Simulation summary

Q: What does MACE-MPA-0 (machine-learned potential) give for a neutral Hf-on-Ti antisite in TiHfCN in R3m (28-atom cell, from the pure elements)?
A: The formation energy is -0.22 eV.

Task: estimate the r2SCAN result for the V_Li⁰ defect in tetragonal MnLiAs in P4/nmm, No. 129 (24-atom supercell, elemental reference states) (remark: doubtful: it includes the strain energy of another functional's geometry).
Answer: formation energy 1.70 eV

Q: What does rVV10 give for the V_Ga⁰ defect in trigonal GaIn₃Se₃S in P3m1, No. 156 (32-atom supercell, elemental reference states)?
A: The formation energy is 2.24 eV.

Q: What does PBEsol give for a neutral C vacancy in Nb2CAs MAX phase in P63/mmc (32-atom cell, from the pure elements)?
A: The formation energy is 1.79 eV.

Task: estimate the PBEsol result for a neutral Si-on-C antisite (site 2 of 5) in SnSi4C5 in R3m (40-atom cell, from the pure elements).
Answer: formation energy 4.17 eV

Q: What does PBE give for the Ta_W⁰ defect in CsCl-type WTa (tantalum-rich, 32 atoms/cell) (remark: doubtful)?
A: The formation energy is 0.01 eV.

Q: What does PBEsol give for the V_Ta⁰ defect in cubic TaKO₃ (35-atom supercell, elemental reference states)?
A: The formation energy is 18.64 eV.

Task: estimate the MACE-MPA-0 (machine-learned potential) result for a neutral In vacancy (site 2 of 4) in In4GaP5 in Cm (30-atom cell, from the pure elements).
Answer: formation energy 3.20 eV

Task: estimate the PBE result for the V_O⁰ defect (3-fold site) in rhombohedral Nb₂CuKO₆ in R32, No. 155 (40-atom supercell, elemental reference states).
Answer: formation energy 4.44 eV

Q: What does r²SCAN+rVV10 give for the Ge_Ni⁰ defect (next to 2 Co, 2 Ge, 2 Ni and 4 Si) in monoclinic Ni₃CoGeSi₃ in Pm, No. 6 (32-atom supercell, elemental reference states) (remark: doubtful: it includes the strain energy of another functional's geometry)?
A: The formation energy is 3.02 eV.

Q: What does PBEsol give for the V_Ge⁰ defect (site 3 of 5) in trigonal GeC in P3m1, No. 156 (carbon-rich, 30 atoms/cell)?
A: The formation energy is 7.71 eV.

Q: What does PBE+D3 give for the V_Sb⁰ defect (next to 1 S and 5 Te) in a sheet of Sb₄S₃Te₃ (20-atom supercell, elemental reference states) (remark: doubtful: it includes the strain energy of another functional's geometry)?
A: The formation energy is 1.03 eV.

Q: What does r2SCAN give for a neutral H interstitial in 3C-SiC in F-43m (54-atom cell, Si-rich) (remark: doubtful: it includes the strain energy of another functional's geometry)?
A: The formation energy is 2.90 eV.

Q: What does r2SCAN give for a neutral Ti-on-Ru antisite in TiNbRu2 in Fm-3m (32-atom cell, from the pure elements) (remark: doubtful: it includes the strain energy of another functional's geometry)?
A: The formation energy is -0.06 eV.

Q: What does PET-MAD-S 1.6 (machine-learned potential) give for a neutral Te vacancy (6-fold site) in a sheet of SnSb2Te4 (28-atom cell, from the pure elements)?
A: The formation energy is 1.64 eV.

Task: estimate the PBE result for a neutral Pt vacancy in SnPtS2Te2 in Cm (24-atom cell, from the pure elements) (remark: doubtful: it includes the strain energy of another functional's geometry).
Answer: formation energy 1.69 eV

Q: What does SevenNet-0 (machine-learned potential) give for a neutral Al vacancy (site 4 of 10) in Al10Sb5PAs4 in P1 (40-atom cell, from the pure elements)?
A: The formation energy is 1.53 eV.

Task: estimate the PBEsol result for a neutral Pb-on-Sn antisite in PbB2SnO6 in R-3 (40-atom cell, from the pure elements).
Answer: formation energy 2.74 eV

Task: estimate the PBEsol result for the V_Ti⁰ defect in tetragonal Al₆TaTi in P4/mmm, No. 123 (32-atom supercell, elemental reference states).
Answer: formation energy 2.70 eV

Task: estimate the PBE result for the V_Au⁰ defect in tetragonal AuHf₂ in I4/mmm, No. 139 (27-atom supercell at -0.75% equibiaxial strain parallel to (001), Hf-rich growth conditions) (remark: doubtful: it includes the strain energy of another functional's geometry).
Answer: formation energy 0.83 eV

Task: estimate the r2SCAN result for a neutral H interstitial in Hf8C5 in R-3m (26-atom cell, C-rich).
Answer: formation energy -0.77 eV

Q: What does LDA give for a neutral P-on-As antisite in Al4P3As in I-42m (under -0.5% of biaxial strain in the (001) plane, 40-atom cell, from the pure elements)?
A: The formation energy is -0.28 eV.

Q: What does PBE+D3 give for the Li_Ag⁰ defect in rhombohedral In₂AgLi₂ in R3m, No. 160 (35-atom supercell, elemental reference states) (remark: doubtful: it includes the strain energy of another functional's geometry)?
A: The formation energy is -0.42 eV.

Q: What does PBE give for the Cuᵢ⁰ defect in monoclinic ZrHfO₄ in Pc, No. 7 (24-atom supercell, elemental reference states) (remark: doubtful: it includes the strain energy of another functional's geometry)?
A: The formation energy is 4.93 eV.